Calculations on the (011) surface of Ca2CdP2 (space group Cmc21) with r2SCAN (remark: may be polar) yield an E_surf of 0.88 J m-2.